First-principles data

According to PBEsol ΔSCF on r2SCAN+rVV10 geometries, a surface Ru atom (bonded to 9 Ru, and to 2 C and Ru of the adsorbate; 0.2 Å above the adsorbate-free surface's top heavy atom; one of 3 alike) beside intact adsorbed tricarbonyl(2,3-dimethylbutadiene)ruthenium on bare Ru(0001) (coverage 0.99 per nm²) (remark: its lab check passed, but had no case like this; at best metastable, as a reacted form is lower) has a Ru 3d5/2 binding energy (referenced to the Fermi level, calibrated to one measured line) of 279.73 eV and a Ru 3d5/2 CLS relative to the substrate component of -0.26 eV.